DFT results

formula; case; method; lowest Wiberg bond order from Hf to the ligand's O; highest Wiberg bond order from Hf to the ligand's O; lowest Wiberg bond order from Hf to hydroxide; highest Wiberg bond order from Hf to hydroxide; Wiberg bond order from Hf to water
aqueous [Hf(HO2)(O2)(OH)3(H2O)]²⁻; "distorted pentagonal bipyramidal, singlet, ligand bound by 3 O, protonated at O; ligand, in any protonation state: peroxide"; ωB97M-V/SMD//B3LYP-D4 with no outer waters; 0.46; 0.63; 0.56; 0.67; 0.25